crystal  space group  method  mean distance from the Zn site to its 4 nearest neighbours [Å]
Cd3ZnS2Te2  Pm  HSE06  2.572
Cd4ZnS3Te2  Cm  r2SCAN  2.559